ZnC2O4 [P21/c] by r2SCAN+rVV10 -> ρ 3.62 g/cm^3, decomposition energy (negative if stable) 85 meV per atom, cohesive energy (E<sub>coh</sub>) 5.44 eV/atom